Computed values

According to DFT (PBEsol), CdGa5Al5O16 in Cm has a theoretical largest energy gap near the Fermi level of 2.517 eV and a theoretical E_gap (HOMO-LUMO) of 2.517 eV.